DFT results

rev-vdW-DF2 gives the band of the antisymmetric Mo-Cl stretch of Cl bonded to Mo (one mode per cell) at the reacting site after the step O-MoCl4* + H2O → O-MoCl3(OH)* + HCl (earlier: MoCl5 binds at O-H and loses Cl as HCl) on hydroxylated (101) face of α-cristobalite SiO2 with 4.9 OH nm⁻² present as single silanols (supercell cross-section 1.6 nm²) (remark: not checked against measurements; the product may have lower forms; less sure, as it couples to atoms that were held) an IIR per cell (E ⊥ surface) of 3.6 km/mol. DFT-PBEsol predicts that the band of the rock of SiH3 bonded to Ge (2 modes per cell) at the reacting site after the step SiH4(g) → SiH3* + H* (at the two atoms of one dimer (bare Ge and bare Ge)) on otherwise hydrogen-saturated 2×1 silicon (001) surface (supercell cross-section 2.4 nm²) (remark: not checked against measurements; the product may have lower forms) has an IIR per cell (E ⊥ surface) of 0.8 km/mol.